Simulation summary

Task: estimate the r²SCAN result for HfMn₆Be₆ [C2/m].
Answer: magnetic moment 0.00 μB/atom

Q: What does r²SCAN give for ScCrO₄ [I4₁/amd]?
A: The magnetic moment is 0.17 μB/atom.